According to r2SCAN+rVV10, a surface Ni atom (bonded to H, 6 Al and 4 Ni; 0.2 Å below the adsorbate-free surface's top heavy atom) beside reacted B2H6 (split into B2H5 (on Al and Ni) and H (on Ni)) on bare NiAl(110) (coverage 1.08 per nm²) (remark: other products may be lower) has a d(Ni–H) of 1.65 Å, a shortest Ni-Al bond distance of 2.40 Å, a largest bond length d(Ni–Al) of 2.51 Å, a minimum bond distance r<sub>min</sub>(Ni–Ni) of 2.81 Å and a max. Ni-Ni bond distance of 2.86 Å.

At the r2SCAN+rVV10 level, a surface Ni atom (bonded to H and 4 Si, and to Si of the adsorbate; 0.2 Å above the adsorbate-free surface's top heavy atom) beside intact adsorbed SiH4 on bare NiSi(010), in the setting Pnma, whose b is the shortest axis (coverage 0.89 per nm²) (remark: the thin slab distorts; the surface is metastable, as it has a lower form; at best metastable, as a reacted form is lower) shows a d(Ni–H) of 1.59 Å, a shortest Ni-Si bond distance of 2.27 Å, a largest bond length d(Ni–Si) of 2.39 Å and a nickel–silicon bond distance to the adsorbate of 2.36 Å.